Simulation summary

Calculations on an In atom (neighbours O at 2.05, 2.08, 2.11, 2.16 and 2.22 Å; nearest metal Ga at 3.00 Å; 5.55 Å from the defect) at an O vacancy (charge +1; the missing O was bonded to 2 In and 1 Ga; nearest metals In at 2.0 Å, In at 2.2 Å, Ga at 2.8 Å, Zn at 3.8 Å and Zn at 4.0 Å) in InGaZnO₄ (amorphous, low density, 5.53 g/cm³) with LAK on r²SCAN geometries (remark: not checked against measurements; a learned potential made the glass; the isotropic part lacks core polarization; this form is never the stable one in HSE06) yield an A_iso(¹¹⁵In) of 17.9 MHz, a ¹¹⁵In hyperfine interaction along the principal axis of weakest coupling of 16.4 MHz, a middle eigenvalue of the In-115 hyperfine matrix (ordered by magnitude) of 16.7 MHz and a ¹¹⁵In A-tensor principal value (largest by absolute value) of 20.6 MHz.